r2SCAN+rVV10 predicts that Ge4S7O in Cm has a formation energy of -0.45 eV/atom.